Simulation summary

At the r2SCAN level, Al2B2Si (space group Pnma, orthorhombic) shows a reflectance at 58.4 nm by TDDFT of 10.3 %, a reflectance at 30.4 nm by TDDFT of 0.35 %, a depth of absorption at 58.4 nm by TDDFT of 41.8 nm and a depth of absorption at 30.4 nm by TDDFT of 142.0 nm.

According to r2SCAN, OsPtRe8 (space group P21/m, monoclinic) has a reflectance at 58.4 nm by TDDFT of 45.5 %, a reflectance at 30.4 nm by TDDFT of 0.46 %, a depth of absorption at 58.4 nm by TDDFT of 3.9 nm and a depth of absorption at 30.4 nm by TDDFT of 29.3 nm.

According to r2SCAN, B6IrOs2 (space group Cmcm, orthorhombic) has a reflectance at 58.4 nm by TDDFT of 45.2 %, a reflectance at 30.4 nm by TDDFT of 1.64 %, a depth of absorption at 58.4 nm by TDDFT of 5.3 nm and a depth of absorption at 30.4 nm by TDDFT of 25.1 nm.

According to r2SCAN, B4MoRu3 (space group P-6m2, hexagonal) has a reflectance at 58.4 nm by TDDFT of 32.0 %, a reflectance at 30.4 nm by TDDFT of 1.29 %, a depth of absorption at 58.4 nm by TDDFT of 5.1 nm and a depth of absorption at 30.4 nm by TDDFT of 15.5 nm.